First-principles data

Within r2SCAN, YCo2RuC (space group P4/mmm) is found to have an electric field gradient (EFG) Vzz at ruthenium nuclei of -7.62 ×10²¹ V/m², an asymmetry parameter of the electric field gradient at Ru of 0.00, a magnitude of e²qQ/h at the Ru site of 84.7 MHz, a highest NQR transition frequency for Ru of 25.4 MHz, an electric field gradient (EFG) Vzz at carbon nuclei of -0.54 ×10²¹ V/m² and an asymmetry parameter of the electric field gradient at C of 0.00.

Within r2SCAN, Ag7 Ca2 Zn1 (space group P-4m2) is found to have a N(EF) of 0.39 per eV per atom.

Within r2SCAN, Ni9Ge2Sb (space group P4/mmm) is found to have a reflectance at a wavelength of 450 nm of 55 %, a reflectance at a wavelength of 550 nm of 65 %, a reflectance at a wavelength of 633 nm of 70 % and a reflectance at a wavelength of 650 nm of 70 %.

C11H12ClN (space group P21) was studied in r2SCAN+rVV10, where its magnitude of e²qQ/h at the Cl site equals 7.95 MHz and its highest NQR transition frequency for Cl equals 3.99 MHz.

Within r2SCAN, Ag1 Ru4 Zr5 (space group P4/mmm) is found to have a mean atoms-in-molecules (AIM) charge on Zr of 1.51 e, a mean atoms-in-molecules (AIM) charge on Ru of -1.60 e and a mean atoms-in-molecules (AIM) charge on Ag of -1.15 e.

Be1 S2 Zn1 (space group Pmn21) was studied in r2SCAN shifted to the HSE06 gap, where its index of refraction for a-polarized light (589 nm) equals 2.32, its refractive index at 589 nm for light polarized along b equals 2.35 and its refractive index along the c axis at 589 nm equals 2.33.

Na3 Sc2 Se6 U1 (space group C2/m) was studied in r2SCAN, where its magnetization equals 0.12 T.

Within r2SCAN, Ir1 Ru1 Sc1 Si1 (space group F-43m) is found to have a Sc 3d PDOS per atom integrated over occupied states of 2.0, a barycentre of the filled part of the Sc 3d band referenced to the Fermi energy of -3.67 eV, a Ru 4d PDOS per atom integrated over occupied states of 7.5, a barycentre of the filled part of the Ru 4d band referenced to the Fermi energy of -3.16 eV, an Ir 5d PDOS per atom integrated over occupied states of 8.0 and a barycentre of the filled part of the Ir 5d band referenced to the Fermi energy of -4.09 eV.

Within r2SCAN with spin–orbit coupling, (HBr)(HI) (space group Cm) is found to have a valence-band spin-splitting energy of 0.00 meV, a valence-band linear Rashba/Dresselhaus spin-splitting coefficient of 0.08 eV Å, a conduction-band spin splitting of 5 meV and a spin-splitting parameter α of the conduction band of 0.16 eV Å.

Ti2IrS6 (space group C2/m) was studied in r2SCAN+rVV10, where its G equals 22.7 GPa, its Young's modulus of elasticity equals 57.9 GPa, its Poisson's coefficient ν equals 0.27, its D_calc equals 4.66 g/cc, its hydrostatic bulk modulus equals 35.2 GPa and its Ranganathan–Ostoja-Starzewski anisotropy index equals 5.0.

Within r2SCAN, Al1 Co3 Fe5 Zr3 (space group R3m) is found to have a mean atoms-in-molecules (AIM) charge on Zr of 1.39 e, a mean atoms-in-molecules (AIM) charge on Fe of -0.54 e, a mean atoms-in-molecules (AIM) charge on Co of -0.72 e and a mean atoms-in-molecules (AIM) charge on Al of 0.67 e.

Within r2SCAN, Ce2AlTaN5 (space group Cmc21) is found to have a maximum sphere-projected spin moment of 0.40 Bohr magnetons, an average spin splitting in the highest 1 eV of occupied states of 0.003 eV, an average spin splitting in the lowest 1 eV of unoccupied states of 0.005 eV and an energy by which the best altermagnetic configuration is favored over the best non-altermagnetic one of -2.7 meV per magnetic atom.